According to PET-OMat-S (machine-learned potential), Mn2PdGe (space group P4/mmm, tetragonal) has a shear modulus (Hill average) of 50.04 GPa, a Young's modulus (Hill average) of 128.5 GPa, an elastic constant C11 of 120.6 GPa, an elastic constant C12 of 79.62 GPa, an elastic constant C13 of 80.38 GPa and an elastic constant C33 of 190.8 GPa.

At the PBEsol level, In4NAs2P (space group R3m, rhombohedral) shows a volume of 24 Å³ per atom.

According to PBEsol, ZnMnO3 (space group R-3) has a net moment of 0.6 μB per atom.

At the AM05 level, Hf2IrCu (space group Fm-3m) shows an energy of formation of -0.6 eV per atom.

At the r2SCAN level, Cs2GeF4Br2 (space group I4/mmm) (remark: doubtful) shows a hole mass (harmonic mean over directions) of 3.473 m_e.

According to PBEsol, Sn2Si3 (space group Imm2, orthorhombic) (at 4.5 GPa) has a volume of 24 Å³ per atom.

At the r2SCAN level, ZnTiO3 (space group Pnma, orthorhombic) (remark: without LO-TO splitting) shows a top optical phonon of 770 cm⁻¹.

According to MS0, BaSrBiBr (space group R-3m) has a volume of 43 Å³ per atom.

At the LDA level, KNaBa2Br6 (space group R3, rhombohedral) shows a mean electron mass of 0.34 electron masses.

According to LDA, Ga4S4TeSe (space group Imm2, orthorhombic) has a bulk modulus of 32 GPa.

According to PBEsol, HfTi3C4 (space group Pm-3m) has a bulk modulus of 258 GPa.

According to MS2, TaAs (space group Immm, orthorhombic) has a density of states within about 0.2 eV of the Fermi level of 0.535 states/eV per atom and a mean Fermi velocity of 4.956 10⁵ m/s.